Simulation summary

Compound; Case; Theory; Remark; Reaction energy of putting back the most weakly held molecule [eV]
dehydrated amorphous SiO2 with 1.4 free OH groups per nm² and strained, exposed Si atoms; full inhibitor layer of aniline (bound by aniline → C6H6N* + H*, opening a bond of the surface), grafting density 1.4 molecules/nm², 1.45 nm² simulation cell; optB88-vdW//r²SCAN+rVV10; "r2SCAN+rVV10 missed its lab check on layers' densities and losses; one more molecule would fit; one patch of a glass that a learned potential made; sensitive to the site; the layer with a gap isn't in its best packing; the slab has a lower form"; -2.94